Simulation summary

Task: estimate the RPBE result for CoAl [Pm-3m] (in uniaxial strain normal to (110), lateral lattice held) (remark: not checked against measurements; in r2SCAN an instability sets in before the peak).
Answer: uniaxial-strain ideal strength σ<sub>ideal</sub> at the first Cauchy stress maximum 32.1 GPa and nominal tensile strain at the stress maximum 24 %